First-principles data

crystal; space group; system; theory; remark; result
electron-impact fragmentation of WCl₂Br₃ gas into the cation WClBr₃⁺ and the atomic anion Cl⁻; -; -; CCSD(T)//ωB97X-D3(BJ); "not checked against measurements; some of this molecule's thresholds have a large triples correction"; thermochemical threshold energy at 0 K 7.01 eV
amorphous In-Zn oxide (In:Zn = 5:1); -; O atom (bonded to 3 In and 1 Zn at 1.97 to 2.36 Å), defect-free, quenched sample 6; LAK on r2SCAN geometries; "such values missed their lab check; a learned potential made the glass"; quadrupole coupling C_Q of ¹⁷O 3.95 MHz
free-standing Hf₀.₅Zr₀.₅O₂ slab (parent phase: tetragonal P42/nmc, orientation: (100), cation layers: 8); -; indexed on a 3.6 × 3.6 × 5.2 Å cell, Hf and Zr in alternate planes, with 1 NH3 taken up on each face per 37 Å² cell; r2SCAN+rVV10; "the same calculation in HSE06 missed its lab check; it may have no barrier to the lower form; sensitive to the arrangement of H; only metastable; the k-mesh can miss a band edge"; ionisation energy (from the bulk band edge, mean of both faces) 6.33 eV
perovskite CaTiO₃ with 2 K on the Ca site and 1 O vacancy in 8 formula units; -; lowest arrangement found, stress-free, space group Pm; r2SCAN+rVV10; not checked against measurements; "share of O in the valence band edge 0.98; share of Ti in the conduction band edge 0.94; share of O in the conduction band edge 0.05"
single F atom adsorbed on Os(0001); -; -; r2SCAN+rVV10; not checked against measurements; adsorption energy from the free atom (negative if bound) -3.945 eV
wurtzite GaN; P6₃mc; V(N)-B(Ga) complex, net spin 1 μB at charge +2 and 0 μB at charge +1, in a metastable form at charge +1; DFT-r2SCAN; "one charge is never the lowest (negative U); such energies were too low in their lab check"; "vertical emission energy if radiative (electron capture at charge +2) 1.28 eV; vertical photoionization energy (hole release from charge +2) 1.08 eV"
pristine Si(100) in the p(2×2) buckled-dimer reconstruction after an uptake of 13.5 Cl atoms nm⁻²; -; recoil ejection of SiCl3 from the surface, kick along the outward normal to the group SiCl3 as a whole, which has 1 Si-Si bond to the surface and whose Si lies 1.88 Å below the highest atom, 1.18 nm² cell at 0 K, one trajectory after a recoil of 3.445 eV; r2SCAN molecular dynamics; may be off, as the trajectory didn't conserve energy well; "gain in potential energy (at 532.43 fs) 2.74 eV; gain in potential energy (at 774.89 fs) 2.43 eV; gain in potential energy (at 890.15 fs) 2.39 eV"
ScSi(010) slab with one Hf atom substituted at the Si site 2.1 Å below its Sc-terminated surface; -; axes c < a < b, Hf relaxes off the site; rev-vdW-DF2; "this method missed its lab check on pure metals; a host atom moved far off its site"; substitution energy (Hf taken from solid Hf, Si returned to solid Si) 3.17 eV